DFT results

gaseous NI, name: nitrogen monoiodide by ωB97M-V without VV10//ωB97X-D3(BJ) → dipole moment 1.72 D
gaseous PCl3 by PBE0-D3(BJ) → dipole moment 0.50 D, HOMO energy level -8.23 eV, calculated energy difference between the LUMO and the HOMO 6.86 eV, zero-point correction 12.9 kJ mol⁻¹, entropy at 298 K and standard pressure 312 J/(mol K), harmonic frequency of the strongest IR band 506 cm⁻¹
an isolated pair of neutral Ti and Rb atoms, lowest electronic state found, positive if the Rb end is positive by scalar-relativistic r²SCAN → dipole moment at R = 0.6 Å 2.71 D, dipole moment at R = 0.7 Å 2.16 D, dipole moment at R = 0.8 Å 1.63 D, dipole moment at R = 0.9 Å 0.87 D, dipole moment at R = 1 Å 0.43 D, dipole moment at R = 1.1 Å -0.04 D
gaseous AlCl(NiPr2), name: chloro(diisopropylamido)aluminium by ωB97M-V without VV10//ωB97X-D3(BJ) → dipole moment 2.55 D
gaseous Se(SH)2, name: bis(sulfanyl)selenium by ωB97M-V without VV10//ωB97X-D3(BJ) → dipole moment 0.04 D
Ge + Sr system (two neutral atoms in free space), lowest electronic state found, positive if the Sr end is positive by scalar-relativistic r²SCAN → dipole moment at R = 0.7 Å 3.02 D, dipole moment at R = 0.8 Å 4.87 D, dipole moment at R = 0.9 Å 5.28 D, dipole moment at R = 1 Å 5.58 D, dipole moment at R = 1.1 Å 5.83 D, dipole moment at R = 1.2 Å 6.07 D
gaseous Ru(SiH3)Cl3 by ωB97X-D3(BJ) (remark: a species has a lower, rearranged form) → dipole moment 1.51 D
gaseous Mo(NtBu)(NMe2)2, name: (tert-butylimido)bis(dimethylamido)molybdenum by ωB97M-V without VV10//ωB97X-D3(BJ) (remark: a ground state's spin is unsure) → dipole moment 1.00 D
gaseous VO(OiPr)3, name: triisopropoxooxovanadium by ωB97M-V without VV10//ωB97X-D3(BJ) → dipole moment 0.98 D
gaseous Sr(OAc)2 by PBE0-D3(BJ) → dipole moment 0.06 D, HOMO energy level -7.78 eV, calculated energy difference between the LUMO and the HOMO 6.91 eV, zero-point correction 265.7 kJ mol⁻¹, entropy at 298 K and standard pressure 460 J/(mol K), harmonic frequency of the strongest IR band 1587 cm⁻¹
gaseous Zr(SH)4, name: tetrakis(sulfanyl)zirconium by ωB97M-V without VV10//ωB97X-D3(BJ) → dipole moment 0.02 D
gaseous Ge(allyl)2, name: bis(allyl)germanium by ωB97M-V without VV10//ωB97X-D3(BJ) → dipole moment 0.70 D
gaseous TeH(NHMe) by PBE0-D3(BJ) → dipole moment 1.22 D, HOMO energy level -6.28 eV, calculated energy difference between the LUMO and the HOMO 5.21 eV, zero-point correction 159.5 kJ mol⁻¹, entropy at 298 K and standard pressure 309 J/(mol K), harmonic frequency of the strongest IR band 2054 cm⁻¹
gaseous Hf(OSi(OSiH3)3)CpCl2 by ωB97X-D3(BJ) → dipole moment 3.21 D
B + Xe system (two neutral atoms in free space), lowest electronic state found, positive if the Xe end is positive by scalar-relativistic r²SCAN → dipole moment at R = 1 Å 0.51 D, dipole moment at R = 1.1 Å 0.80 D, dipole moment at R = 1.2 Å 1.22 D, dipole moment at R = 1.3 Å 1.68 D, dipole moment at R = 1.4 Å 2.10 D, dipole moment at R = 1.5 Å 2.46 D
gaseous Ir(OAc)2, name: bis(acetato)iridium by ωB97M-V without VV10//ωB97X-D3(BJ) → dipole moment 0.01 D
gaseous GaH2(SiMe3), name: dihydrido(trimethylsilyl)gallium by ωB97M-V without VV10//ωB97X-D3(BJ) → dipole moment 1.37 D
gaseous CdMe2, name: dimethylcadmium by ωB97M-V without VV10//ωB97X-D3(BJ) → dipole moment 0.00 D
gaseous Ru(C16H36Si4)(CO)3 (C16H36Si4 has SMILES C[Si](C)(C)C1=C([Si](C)(C)C)C([Si](C)(C)C)=C1[Si](C)(C)C), from the crystal with space group P21/c, 4 formula units per primitive cell by rev-vdW-DF2 → dipole moment 3.44 D, average length of the Ru–C bonds 2.077 Å
gaseous Ge(NEtMe)4 by PBE0-D3(BJ) → dipole moment 0.00 D, HOMO energy level -5.84 eV, calculated energy difference between the LUMO and the HOMO 5.61 eV, zero-point correction 1164.8 kJ mol⁻¹, entropy at 298 K and standard pressure 669 J/(mol K), harmonic frequency of the strongest IR band 2974 cm⁻¹
gaseous AlCl3(thf), thf: tetrahydrofuran by PBE0-D3(BJ) → dipole moment 7.43 D, HOMO energy level -8.39 eV, calculated energy difference between the LUMO and the HOMO 7.77 eV, zero-point correction 327.8 kJ mol⁻¹, entropy at 298 K and standard pressure 448 J/(mol K), harmonic frequency of the strongest IR band 552 cm⁻¹
gaseous Ni(NH2)2, name: diamidonickel by ωB97M-V without VV10//ωB97X-D3(BJ) → dipole moment 0.00 D
gaseous In(NH2NH)F2 by ωB97X-D3(BJ) → dipole moment 5.01 D
gaseous WO(OH)2, name: dihydroxooxotungsten by ωB97M-V without VV10//ωB97X-D3(BJ) → dipole moment 1.29 D